First-principles data

Compound  Symmetry  Case  Functional  Remark  Result  observed
triclinic Si5C7  P1, no. 1  -  GFN1-xTB (tight binding)  -  shear modulus (VRH average) 117.7 GPa; Hill-averaged Young's modulus 294.4 GPa; ω_max(Γ) of the simulation cell 1016 cm-1; alloy formation energy referenced to the P43212 phases of silicon and carbon 256.6 meV/atom; Voigt-Reuss-Hill Poisson ratio ν_VRH 0.251; longitudinal wave speed c_L in a polycrystal 10.63 km/s  -
rhombohedral AuInSn (11-20) surface  R-3m, no. 166  thickness t = 7.0 Å  PET-MAD-S 1.6 (machine-learned potential)  -  γ_surf 0.61 J/m^2  -
trigonal ZrMoSe2Te2  P3m1, no. 156  Sb atom occupying a Se lattice site (next to 3 Zr), 25% Sb doping  DFT (LDA)  -  density of states within about 0.4 eV of the Fermi energy 0.473 states/eV per atom  -
monoclinic BaPbSn2S4 (010) surface  C2/m, no. 12  thickness t = 10.5 Å  PET-OMat-S (machine-learned potential)  -  γ_surf 0.35 J/m^2  -
rhombohedral Sb2SSeTe  R3m, no. 160  2D form, N = 3 layers  PET-OMAD-S+D3(BJ) (machine-learned potential)  -  energy of cleavage 0.71 J/m^2  -
TiMoN  I-4m2  (100) surface, 8.5 Å film  DFT (PBE)  -  mean nearest-neighbour (NN) spacing 2.052 Å; separation of the film's two opposite outermost atomic planes 6.892 Å; smallest interatomic separation 2.003 Å  -
TiSi3O8  P3m1  -  PBE+U  -  cell volume per atom 19.4 A^3/atom  -
zinc-blende ZnS  F-43m, no. 216  N atom occupying a S lattice site, 25% N doping  DFT (PBE)  -  computed largest gap near E_F 1.578 eV; computed electronic gap between occupied and empty levels 0.000 eV  ZnS (sphalerite, F-43m): band gap = 3.8 eV (p-type)
monoclinic HgP4 (010) surface  P21/c, no. 14  thickness t = 15.6 Å  DFT (LDA)  doubtful: it includes the strain energy of another functional's geometry  γ_surf 0.74 J/m^2  -
Y2C2IBr  -  sheet  PET-MAD-S 1.6 (machine-learned potential)  -  formation enthalpy -1.28 eV atom⁻¹  -
hexagonal TiCrP (10-10) surface  P-62m, no. 189  thickness t = 16.5 Å  DFT (PBEsol)  doubtful  density of states within about 0.2 eV of the Fermi energy 0.680 states/eV per atom  -
monoclinic HfTiO4 (hafnium titanate)  Pc, no. 7  (010) facet, thickness t = 9.4 Å  hybrid DFT (HSE06)  -  computed E_g 4.61 eV  HfTiO4 (orthorhombic, Pbcn): optical gap = 3.42 eV (film, annealed, indirect allowed transition, XPS Hf:Ti 0.38:0.62, optical absorption)
tetragonal InGa4N5  I-4, no. 82  -  DFT (r2SCAN)  -  a-axis length 7.268 Å; c lattice constant 4.611 Å  -
InGa3Al2As6  Pm  -  revPBE+D3(BJ)  -  harmonic mean of the directional hole effective masses 0.118 mₑ  -
tetragonal NbH (niobium monohydride)  I4/mmm, no. 139  (001) facet, thickness t = 9.8 Å  DFT (PBE)  -  density of states within about 0.2 eV of the Fermi energy 0.952 states/eV per atom  -
rhombohedral MoW2C3  R32, no. 155  -  optB86b-vdW  -  cell volume per atom 10.4 A^3/atom  -
PbSb2O6-type calcium metaantimonate (11-20) surface  -  thickness t = 10.5 Å  MACE-MPA-0 (machine-learned potential)  -  γ_surf 1.26 J/m^2  -
Si3C  Imm2  B substituting for Si (site 1 of 3), 8.33% B  DFT (PBEsol)  -  density of states within about 0.4 eV of the Fermi energy 0.118 states/eV per atom  -
TiMo  Cmmm  (010) surface, 7.0 Å film  DFT (PBE)  -  electron work function 4.66 eV  -
orthorhombic CoNi2SiGe5  Imm2, no. 44  -  DFT (PBE)  -  computed E_g 0.00 eV  -
tetragonal RhCo4  I4/m, no. 87  -  DFT (PBEsol)  -  magnetization M 1.49 μB/atom  -
Ga8Se7S  -  neutral antisite Ga on the Se sublattice (site 3 of 3) in a sheet, 32-atom simulation cell  DFT (PBEsol)  -  computed largest gap near E_F 0.461 eV; computed electronic gap between occupied and empty levels 0.000 eV  -
tetragonal CuO (cupric oxide)  P42/mmc, no. 131  -  DFT (LDA)  -  computed E_g 0.00 eV  -
AuAg  R-3m  (10-10) surface, 5.1 Å film  WC  doubtful: it includes the strain energy of another functional's geometry  γ_surf 1.07 J/m^2  -